(0001) surface of β-Si₃N₄ covered with NH₂ (6.0 nm⁻²) and NH (6.0 nm⁻²), reaction N-H* + N-Sn(NMe2)3* → (N)2Sn(NMe2)2* + HNMe2 (later ligand exchange; following N-H* + Sn(NMe2)4 → N-Sn(NMe2)3* + HNMe2; the grafted Sn is bonded to one NH of the surface), cell area 1.50 nm² / r2SCAN+rVV10 (remark: charges from the smooth valence density) / transition-state Bader charge of the reacting hydrogen atom: 0.49 e / transition-state Bader charge of the reacting tin atom: 2.12 e
hydroxylated rutile SnO₂(110) with 4.7 terminal and 4.7 bridging OH groups per nm², reaction O-H* + Sn(OMe)4 → O-Sn(OMe)3* + MeOH (first ligand exchange), 1.29 nm² supercell / r2SCAN+rVV10 (remark: other bonds change too; sensitive to the slab's thickness) / transition-state Bader charge of the reacting H atom: 0.66 e / transition-state Bader charge of the reacting Sn atom: 2.52 e